Calculated properties

cyclo-C(O)CH2CHCHCHCHCHCH adsorbed on Cu(111) by r2SCAN+rVV10//rev-vdW-DF2 (remark: the same calculation in rev-vdW-DF2 missed its lab check) -> chemisorption or physisorption energy (negative if bound) -1.91 eV, formation energy referenced to gas-phase H2O, CH4 and H2 9.96 eV
cyclo[CCHCHCHCH] adsorbed on Al/Sc-terminated Al3Sc(111) precovered with 13.8 Al per nm², surface cell area 1.16 nm² by r2SCAN+rVV10//rev-vdW-DF2 (remark: the same calculation in rev-vdW-DF2 missed its lab check on clean surfaces) -> ΔE_form (ref. CH4(g) and H2(g)) 6.33 eV, adsorption energy relative to that on the clean surface (positive = destabilized) 0.68 eV
amorphous Si3N4 surface with 4.3 NH2 nm⁻² and 4.3 NH nm⁻², reaction N-H* + HfCp(OMe)3 → N-Hf(C5H5)(OMe)2* + MeOH (HfCp(OMe)3 = (cyclopentadienyl)trimethoxohafnium) at a full inhibitor layer of acetic acid (bound by AcOH + NH2* → C2H3O2* + NH3; 4.3 per nm²), less one molecule per cell,, A = 1.16 nm², P = 10 Pa by transition-state theory on ωB97M-V//r2SCAN+rVV10 (remark: not checked against measurements; its edge-sharing tetrahedra may be unusually reactive; one patch of a glass that a learned potential made; the slab has a lower form; with estimated vibrations) -> log10 of the net rate per site in s⁻¹ at 150 °C, for this reaction in the absence of competing ones -3.9, log10 of the net rate per site in s⁻¹ at 250 °C, for this reaction in the absence of competing ones -4.4, log10 of the net rate per site in s⁻¹ at 350 °C, for this reaction in the absence of competing ones -4.8
methylated amorphous SiO2 (a model of SiOCH), with 2.8 Si-CH3 and 1.4 OH per nm², carrying the product of O-H* + Ru(dmbd)(CO)3 → O-Ru(CO)3(dmbd·H)*, reaction Ru(CO)3(dmbd·H)* + H2 → RuH(CO)3* + dmbd·H2, 1.45 nm² cell, gas at 10 Pa by transition-state theory on r2SCAN+rVV10 (remark: not checked against measurements; a higher saddle may lie on the way; one patch of a glass that a learned potential made; the slab may have a lower form) -> log10 of the net rate per site in s⁻¹ at 150 °C, for this reaction in the absence of competing ones -8.3, log10 of the net rate per site in s⁻¹ at 250 °C, for this reaction in the absence of competing ones -5.9, log10 of the net rate per site in s⁻¹ at 350 °C, for this reaction in the absence of competing ones -4.4, log10 of the net rate per site in s⁻¹ at 450 °C, for this reaction in the absence of competing ones -3.2
rutile TiO2 with 1 Al_Ti and 1 H_i per 8-f.u. cell, lowest-energy configuration found, (101) film coherently strained to RuO2, space group P1 by PBEsol (remark: not checked against measurements; for one orientation of the dopants) -> lowest zone-center optical phonon frequency of the 25-atom cell without LO-TO splitting 48 cm^-1, highest Γ-point optical phonon frequency (25-atom cell, without LO-TO splitting) 3062 cm^-1
HNMe2 adsorbed on a free monolayer of WSe2, coverage 0.66 per nm², intact by rev-vdW-DF2//r2SCAN+rVV10 (remark: not checked against measurements) -> E_slab+ads − E_slab − E_ads,free -0.35 eV
the gas-phase dissociation WOI⁻ → WO⁻ + I by ωB97M-V//ωB97X-D3(BJ) (remark: not checked against measurements; includes a large, rough spin-orbit shift; a ground state's spin is unsure) -> dissociation energy (T = 0 K) 3.96 eV
gallium phosphide (#216), Be substituting for Ga at the (110) antiphase boundary, after in-plane rigid-body translation from the ideal structure, charge state -1, relative to the same site in the bulk by PBEsol on rescaled r2SCAN geometries (VASP) (remark: not checked against measurements) -> E_site at d = 0.9 Å from the fault center (neighbors: 3 P, 1 Ga) 0.262 eV, E_seg (2.9 Å from the fault midplane, coordinated by 4 P) 0.027 eV, E_seg (4.9 Å from the fault midplane, coordinated by 4 P) -0.008 eV
gas-phase ligand-exchange reaction SiH(CH3)3 + AlCl3 → SiHCl(CH3)2 + Al(CH3)Cl2 by ωB97M-V//ωB97X-D3(BJ) (remark: not checked against measurements) -> 298 K activation enthalpy for the singlet channel measured from the separated-reactant asymptote 102.5 kJ/mol
pair of neutral H and Br atoms in vacuum, most stable electronic state found within the spin-unrestricted approach by scalar-relativistic r2SCAN -> net number of unpaired electrons at 0.25 Å 0.00, net number of unpaired electrons at 0.3 Å 0.00, net number of unpaired electrons at 0.35 Å 0.00, net number of unpaired electrons at 0.4 Å 0.00, net number of unpaired electrons at 0.45 Å 0.00, net number of unpaired electrons at 0.5 Å 0.00
Ru at the Σ9 (221)[1-10] symmetric tilt grain boundary in bcc Mo, areal solute density 1.12 atoms/nm² by PBEsol (remark: the same calculation in r2SCAN missed its lab check) -> segregation energy at the most favorable segregation site, referenced to the lowest-energy bulk Mo site (negative means segregation is favorable) -1.34 eV
Ga-N bond breaking by HF2⁻(aq) in GaN modeled as a Ga(OH)2(H2O)-NHGa(OH)2(H2O) cluster, 3 extra explicit H2O, [etchant] = 1 M, incoming ligand coordinates to the metal first by PBE0-D3(BJ)/SMD//B3LYP-D4 (remark: this method missed its lab check; includes the metal's uptake of water; the metal may hold too few waters; forms with a further bridge, which can be much lower, were left out) -> free energy of the product complex with respect to the isolated reactants at 25 °C -29.8 kJ/mol